{"compound": "Hf3TiO8", "space_group": "Cmmm", "method": "RPBE", "remark": "doubtful", "mh* (harmonic average over directions) [mₑ]": 0.712}
{"compound": "AlB3N4", "space_group": "Imm2", "system": "at 0.5 GPa", "method": "revPBE+D3(BJ)", "remark": "doubtful", "mh* (harmonic average over directions) [mₑ]": 1.149}
{"compound": "Ag4FCl3", "space_group": "P4/mmm", "system": "+1% biaxial strain in the (110) plane, other dimensions held", "method": "GFN1-xTB (tight binding)", "mh* (harmonic average over directions) [mₑ]": 0.999, "strain energy [meV/atom]": 1.791, "half-trace of the in-plane stress tensor (compression negative) [GPa]": 1.371}
{"compound": "In2GaAlP4", "space_group": "Cm", "system": "on the lattice of In2GaAlAs4", "method": "PBE", "mh* (harmonic average over directions) [mₑ]": 0.095}